- GdRhIn2 (Cmcm), (010) surface, ending in Gd over 2 In: r2SCAN outward relaxation of surface Gd atoms relative to the slab center -0.27 angstrom
- trigonal RhBiGeO6 (P-31c, No. 163), (10-12) slab, top layer 2 O, then 2 O and RhGe: r2SCAN μ_loc (topmost Rh atoms) 0.29 Bohr magnetons